Computed values

compound, space group, system, functional, result
orthorhombic TaIrS4, Pmn2_1, +1.6% equibiaxial strain in (001), PBE+D3(BJ), energy relative to the unstrained structure 6.153 meV/atom; mean in-plane normal stress in the tension-positive convention 3.341 GPa
monoclinic Co2GeSi, P2_1, -0.8% equibiaxial strain in (100), DFT-PBE, calculated band gap 0.0 eV
WHfS2Se2, Pm, -, PBE+D3(BJ), calculated band gap 0.0 eV
tetragonal Ti2AgCu, P4mm, applied [001]–[100] shear of +2.25%, DFT-PBEsol, calculated band gap 0.0 eV
CaF2-type nickel disilicide, -, -, GFN1-xTB (tight binding), single-crystal elastic constant C11 96.71 GPa; single-crystal elastic constant C12 97.43 GPa; single-crystal elastic constant C44 18.15 GPa
LaYAu2Bi4, P4mm, "+2% uniaxial strain along [100], other dimensions held", PET-OMat-S (machine-learned potential), energy relative to the unstrained structure 2.734 meV/atom; uniaxial stress σ (positive in tension) 1.561 GPa
trigonal Mg2ZnO3, P-3m1, "+3% [0001] uniaxial strain, lateral dimensions fixed", DFT (LDA), harmonic average of the effective mass of holes over crystal directions 1.056 m_0
trigonal Pb2MgSe2Te, P-3m1, "ε_[0001] = +0.8%, uniaxial", DFT-PBEsol, softest optical mode frequency at q = 0 (negative if unstable) 51.08 cm^-1